BaNa4Br6 (Cmcm); r2SCAN+rVV10; hole mass (along c): 2.5 m_e; hole mass (along b): 3.0 m_e; hole mass (along a): 4.0 m_e
V3TeI4Br3 (P1); r2SCAN+U+rVV10; hole mass (at 19° from the normal to the ab plane): 1.5 m_e; hole mass (at 14° from b): 2.5 m_e; hole mass (at 18° from the normal to the bc plane): 7.8 m_e